DFT results

* TiMo<sub>2</sub>CN<sub>2</sub> [P3m1, no. 156]: HSE spin polarisation near the Fermi level -57.35 %, shear modulus (Hill average) 236.2 GPa, Young's modulus (Hill average) 577.8 GPa, elastic constant C11 663.4 GPa, elastic constant C12 208.0 GPa, elastic constant C13 136.5 GPa
* Zr<sub>3</sub>V<sub>3</sub>C<sub>5</sub>N [P4/mmm, no. 123]: HSE12 (remark: doubtful) spin polarisation near the Fermi level 39.43 %
* Mn4Pd4BiSb3 [P-43m]: TM spin polarisation near the Fermi level 46.07 %, largest spin moment on one atom 3.962 μB
* LiInMn2Sn2 [Imma]: rev-vdW-DF2 (remark: doubtful) spin polarisation near the Fermi level -26.87 %
* BaIr [R-3m], at 4 GPa: HSE (remark: doubtful) spin polarisation near the Fermi level -27.82 %
* BaOsAsO<sub>6</sub> [P312, no. 149]: GGA-PBEsol (remark: not the ground state) spin polarisation near the Fermi level 55.69 %
* Y<sub>4</sub>NbV<sub>3</sub>Si<sub>4</sub> [I-42m, no. 121]: r²SCAN (remark: doubtful) spin polarisation near the Fermi level 14.16 %, largest spin moment on one atom 1.129 μB
* Tl<sub>2</sub>VF<sub>6</sub> [Fm-3m, no. 225]: r²SCAN spin polarisation near the Fermi level 100 %
* K2HfRuO6 [Fm-3m]: TPSS spin polarisation near the Fermi level 44.94 %, largest spin moment on one atom 0.767 μB
* GdSnC [P4/nmm, no. 129], on the lattice of GdSnO: HSE (remark: doubtful) spin polarisation near the Fermi level 10.86 %
* NbReSe<sub>2</sub>Te<sub>2</sub> [P3m1, no. 156]: rVV10 spin polarisation near the Fermi level 4.88 %
* NbMoSeTe3 [P3m1], -1.5% biaxial strain in the (0001) plane: r2SCAN+rVV10 spin polarisation near the Fermi level -29.83 %, largest spin moment on one atom 0.542 μB, energy relative to the unstrained cell 5.652 meV/atom, mean in-plane stress, positive in tension -2.450 GPa
* Ti<sub>2</sub>Ag<sub>3</sub> [C2/m, no. 12]: r²SCAN spin polarisation near the Fermi level 15.10 %
* Y<sub>2</sub>TiNbSi<sub>2</sub> [P-4m2, no. 115]: GGA-PBEsol spin polarisation near the Fermi level 16.58 %, shear modulus (Hill average) 47.57 GPa, Young's modulus (Hill average) 123.5 GPa, elastic constant C11 134.8 GPa, elastic constant C12 100.3 GPa, elastic constant C13 69.14 GPa
* TaMoS3Te [P3m1], +1% biaxial strain in the (0001) plane: r2SCAN+D3(BJ) spin polarisation near the Fermi level -29.32 %, largest spin moment on one atom 0.358 μB, energy relative to the unstrained cell 2.352 meV/atom, mean in-plane stress, positive in tension 1.893 GPa
* VFeSb [P6<sub>3</sub>/mmc, no. 194], +1.5% uniaxial strain along [1-100]: optB86b-vdW (remark: doubtful) spin polarisation near the Fermi level 8.07 %, largest spin moment on one atom 0.213 μB